Computed values

Crystal	Space group	System	Theory	Remark	Substitutional energy [eV]
trigonal S$_{3}$Se$_{3}$Sn$_{2}$Ta	P3m1, no. 156	As substituting for Se (site 1 of 3), 1 in 12	r2SCAN+rVV10+SOC	doubtful: it includes the strain energy of another functional's geometry	1.60
triclinic MgPb$_{2}$Se$_{4}$Sn	P$\bar{1}$, no. 2	Br substituting for Se (next to 1 Mg, 3 Pb and 2 Sn), 1 in 16	DFT (PBEsol)	-	0.17
wurtzite MgTe	P63mc	Fe substituting for Mg, 1 in 24	DFT (PBEsol)	-	2.83
CaGa3Al	I4mm	Cd substituting for Al, 1 in 9	SOGGA	doubtful: it includes the strain energy of another functional's geometry	0.06